compound  symmetry  observed  functional  remark  result
InAgSeS  I2$_{1}$2$_{1}$2$_{1}$  -  r2SCAN+rVV10  -  high-frequency edge of the phonon DOS 331 1/cm; highest LO phonon frequency at Γ 331 1/cm; arithmetic mean of the phonon frequencies 148 1/cm; first-moment Debye temperature 283 K; widest phononic band gap 38 1/cm; ZPVE 27.5 meV per atom
C10H10Br4MnN2  C2/c  -  r2SCAN+rVV10  -  high-frequency edge of the phonon DOS 3274 1/cm; highest LO phonon frequency at Γ 3274 1/cm; arithmetic mean of the phonon frequencies 1021 1/cm; first-moment Debye temperature 1959 K; widest phononic band gap 1505 1/cm; ZPVE 189.9 meV per atom
hexagonal magnesium diboride  -  Debye temperature = 750 K (calorimetric, from zero-field background analysis, specific heat)  r2SCAN  -  high-frequency edge of the phonon DOS 817 1/cm; arithmetic mean of the phonon frequencies 486 1/cm; first-moment Debye temperature 932 K; widest phononic band gap 0 1/cm; ZPVE 90.3 meV per atom; isochoric specific heat capacity (298 K) 1.05 kJ/(kg K)
Cu$_{2}$Ca$_{4}$BaN$_{4}$  P4/ncc  -  r2SCAN  -  high-frequency edge of the phonon DOS 679 1/cm; highest LO phonon frequency at Γ 679 1/cm; arithmetic mean of the phonon frequencies 263 1/cm; first-moment Debye temperature 505 K; widest phononic band gap 113 1/cm; ZPVE 48.9 meV per atom
LiSiON  Pca2$_{1}$  -  r2SCAN  -  high-frequency edge of the phonon DOS 1111 1/cm; highest LO phonon frequency at Γ 1111 1/cm; arithmetic mean of the phonon frequencies 531 1/cm; first-moment Debye temperature 1019 K; widest phononic band gap 110 1/cm; ZPVE 98.8 meV per atom
Ga$_{4}$MnO$_{8}$  C2/m  -  r2SCAN+U  -  high-frequency edge of the phonon DOS 813 1/cm; arithmetic mean of the phonon frequencies 404 1/cm; first-moment Debye temperature 775 K; widest phononic band gap 0 1/cm; ZPVE 75.1 meV per atom; isochoric specific heat capacity (298 K) 0.506 kJ/(kg K)
TiTl$_{2}$Cl$_{6}$  Fm$\bar{3}$m  -  r2SCAN+rVV10  -  high-frequency edge of the phonon DOS 381 1/cm; highest LO phonon frequency at Γ 380 1/cm; arithmetic mean of the phonon frequencies 143 1/cm; first-moment Debye temperature 274 K; widest phononic band gap 52 1/cm; ZPVE 26.6 meV per atom
SnTe (tin telluride)  Pnma  SnTe (rock salt, Fm-3m): Debye temperature = 150 K (300 K)  r2SCAN+rVV10  -  high-frequency edge of the phonon DOS 150 1/cm; arithmetic mean of the phonon frequencies 87 1/cm; first-moment Debye temperature 167 K; widest phononic band gap 13 1/cm; ZPVE 16.2 meV per atom; isochoric specific heat capacity (298 K) 0.199 kJ/(kg K)
SrCuO$_{4}$  P$\bar{1}$  -  r2SCAN  -  high-frequency edge of the phonon DOS 1181 1/cm; arithmetic mean of the phonon frequencies 349 1/cm; first-moment Debye temperature 670 K; widest phononic band gap 418 1/cm; ZPVE 64.9 meV per atom; isochoric specific heat capacity (298 K) 0.540 kJ/(kg K)
CuHg2GaSe4  I-42m  -  r2SCAN+rVV10  may be too low, without LO-TO splitting  high-frequency edge of the phonon DOS 242 1/cm
PbSeO3  P21/m  -  r2SCAN+rVV10  -  high-frequency edge of the phonon DOS 812 1/cm; highest LO phonon frequency at Γ 811 1/cm; arithmetic mean of the phonon frequencies 294 1/cm; first-moment Debye temperature 564 K; widest phononic band gap 169 1/cm; ZPVE 54.7 meV per atom
AgK$_{2}$Sb  Cmcm  -  r2SCAN+rVV10  -  high-frequency edge of the phonon DOS 203 1/cm; highest LO phonon frequency at Γ 203 1/cm; arithmetic mean of the phonon frequencies 95 1/cm; first-moment Debye temperature 183 K; widest phononic band gap 13 1/cm; ZPVE 17.7 meV per atom
BiAlSe  P21/m  -  r2SCAN+rVV10  -  high-frequency edge of the phonon DOS 391 1/cm; arithmetic mean of the phonon frequencies 164 1/cm; first-moment Debye temperature 315 K; widest phononic band gap 64 1/cm; ZPVE 30.5 meV per atom; isochoric specific heat capacity (298 K) 0.221 kJ/(kg K)
TiCl4  P21/c  -  r2SCAN+rVV10  -  high-frequency edge of the phonon DOS 519 1/cm; highest LO phonon frequency at Γ 519 1/cm; arithmetic mean of the phonon frequencies 189 1/cm; first-moment Debye temperature 363 K; widest phononic band gap 239 1/cm; ZPVE 35.2 meV per atom
CdCs$_{2}$Te$_{2}$  Ibam  -  r2SCAN+rVV10  -  high-frequency edge of the phonon DOS 158 1/cm; arithmetic mean of the phonon frequencies 73 1/cm; first-moment Debye temperature 139 K; widest phononic band gap 21 1/cm; ZPVE 13.5 meV per atom; isochoric specific heat capacity (298 K) 0.194 kJ/(kg K)
SrAl$_{12}$O$_{19}$ (strontium hexaaluminate)  P6$_{3}$mc  -  r2SCAN  -  high-frequency edge of the phonon DOS 914 1/cm; highest LO phonon frequency at Γ 914 1/cm; arithmetic mean of the phonon frequencies 483 1/cm; first-moment Debye temperature 927 K; widest phononic band gap 18 1/cm; ZPVE 89.8 meV per atom